Computed values

r²SCAN with the coupling to phonons run on orthorhombic PdCaSi3 (Cmm2, no. 35) finished: γ (r2SCAN) = 4.87 mJ/(mol K²)
DFT-LDA run on trigonal Mg4Li2S5 (P-3m1, no. 164) finished: TD-DFT optical penetration depth δp at λ = 30.4 nm = 793.1 nm, TD-DFT optical penetration depth δp at λ = 58.4 nm = 29.1 nm, TDDFT reflectance at 30.4 nm = 0.11 %, TDDFT reflectance at 58.4 nm = 5.9 %, ratio of the absorption depth at 30.4 nm to that at 58.4 nm = 27.3
r²SCAN+rVV10 run on K2CuP (Cmcm), gap: own, wavelength: 589, thickness: 500 finished: calculated blueshift of the optical absorption onset from the electronic band gap = 0.33 eV, calculated Kane energy parameter of the lowest vertical band-to-band transition = 0.24 eV, variation of the optical absorption onset with polarisation = 0.51 eV, abs. coeff. (589 nm) = 14.83 per μm, theoretical maximum solar cell efficiency for a film 500 nm thick = 24.6 %, refractive index at 589 nm = 3.54
AMSET (r²SCAN's bands fitted to HSE06's, with spin-orbit coupling) run on tetragonal AlZn2CuS4 (I-42m, no. 121), temperature: 300, bands: hse06, carriers: holes, doping: 19 finished: p-type Seebeck coefficient S (10¹⁹ cm⁻³, 300 K, AMSET) = 335 uV/K, peak thermoelectric power factor (PF) for holes calculated with AMSET at 300 K = 17.6 μW/(cm K²), ZT_max (p-type, T = 300 K, κph assumed) = 0.27
GGA-PBEsol run on monoclinic ThCa2N4 (C2/m, no. 12) finished: mass density = 5.98 g cm⁻³, N(EF) = 0.18 per eV per atom
vdW-DF3-opt2 run on Ba3Sn2Te2 (R-3m) finished: calculated E_gap = 0.0 eV
r²SCAN+rVV10 run on orthorhombic TaTlS3 (Pnma, no. 62) finished: largest principal effective mass of holes = 1.35 m_e, energy separation to the next band at the valence band maximum = 0.23 eV, smallest vertical gap to the next band up among states near the conduction band edge = 0.00 eV, minimum VB1–VB2 splitting over states near the VBM = 0.10 eV, energy of the lowest opposite-spin conduction state above the conduction band minimum = 0.00 eV, absolute VBM offset between spin channels = 0.00 eV
HSE06 hybrid DFT run on CsCo2NbSe6 (C2) finished: calculated E_gap = 0.9 eV
GGA-PBEsol run on D022 Ga3Hf (I4/mmm, no. 139) finished: electron-phonon-coupling-weighted log-average phonon energy = 14.6 meV, λ⟨ω²⟩ = 77 meV²
r2SCAN meta-GGA run on rhombohedral Ti4MgC2S (R-3m, no. 166) finished: mass density = 4.04 g cm⁻³, formation energy ΔEcp relative to the most competing phases = 18 meV atom⁻¹, E_coh per atom = 5.82 eV atom⁻¹, N(EF) = 0.37 per eV per atom
G₀W₀@r²SCAN (with r²SCAN's spin-orbit coupling added) run on monoclinic Pb2BaS3 (C2/m, no. 12) finished: calculated direct QP gap (G₀W₀+SOC) = 1.71 eV, calculated Eg,dir − Eg (G0W0+SOC) = 0.04 eV
r²SCAN with spin-orbit coupling run on CsSbSe2 (Cm) finished: Rashba spin-orbit coupling strength at the top of the valence band in r2SCAN = 0.23 eV Å, valley splitting at the valence band maximum (r2SCAN) = 0.000 meV
r2SCAN meta-GGA run on rhombohedral RuLi2Si (R-3m, no. 166) finished: mass density = 4.56 g cm⁻³, formation energy ΔEcp relative to the most competing phases = 15 meV atom⁻¹, E_coh per atom = 3.98 eV atom⁻¹, N(EF) = 0.18 per eV per atom
r2SCAN meta-GGA run on trigonal rubidium tellurite (P-3, no. 147) finished: mass density = 4.18 g cm⁻³, formation energy ΔEcp relative to the most competing phases = -108 meV atom⁻¹, E_coh per atom = 3.66 eV atom⁻¹
r²SCAN+rVV10 run on cubic AgTlRb2Cl6 (Fm-3m, no. 225) finished: volume per atom = 28 Å3/atom
r2SCAN meta-GGA run on Eu3MgSi2O8 (P21/c) finished: volume per atom = 13 Å3/atom
PBEsol, for the best-conducting or the mean polarisation run on Ba5Nb2Pd4 (P4/mmm), wavelength: 633, thickness: 10 finished: energy of the lowest-lying plasmon mode for the most conducting or the mean polarization = 8.37 eV
r²SCAN+rVV10, from the Fermi surface run on LuAlC (Cmcm) finished: average Drude plasma frequency = 2.89 eV
r²SCAN+rVV10 run on elpasolite AlLiK2H6 finished: formation enthalpy = -0.4 eV atom⁻¹
r²SCAN+rVV10 run on tetragonal SnAlAgSe4 (I-4, no. 82) finished: formation enthalpy = -0.6 eV atom⁻¹
r²SCAN+rVV10 run on orthorhombic Al2ZnSiP4 (P222_1, no. 17) finished: calculated E_gap = 1.6 eV
r2SCAN meta-GGA run on monoclinic MoNbCsO6 (Cc, no. 9) finished: volume per atom = 16 Å3/atom
r2SCAN meta-GGA run on pyrochlore samarium dititanate (remark: 4f moments left out) finished: magnetic moment = 0.0 μB per atom
r²SCAN with spin-orbit coupling run on orthorhombic AlGa2N3 (Pmn2_1, no. 31) finished: valley splitting at the valence band maximum (r2SCAN) = 0.000 meV